Computed values

W3MoC4 [Imm2], (100) surface, 7.2 Å film by WC -> work function 4.29 eV
CsKCd2Sb2 [P-3m1, No. 164] by CAM-B3LYP -> calculated widest gap near the Fermi level 2.917 eV, calculated gap between filled and empty levels 2.917 eV
Mg5Ni [P-62m] by SOGGA -> density of states within about 0.4 eV of the Fermi level 0.439 states/eV per atom
In8N4P2SbAs [Cm] by HSE06 hybrid DFT -> density of states within about 0.4 eV of the Fermi level 0.096 states/eV per atom